DFT results

r²SCAN+rVV10 gives the reaction [CH3S]* + HfCl4 → Cl* + [CH3S]HfCl3 at a full inhibitor layer of methanethiol (bound by MeSH + OH* → CH3S* + H2O; 3.3 per nm²), less one molecule per cell, on a-HfO2 with a surface OH coverage of 6.7 per nm² (cell footprint 1.19 nm²) (remark: not checked against measurements; in the adsorbed product the ligand only bridges to the surface; one patch of a glass that a learned potential made) a ΔE, separated reactants → adsorbed products of -1.50 eV.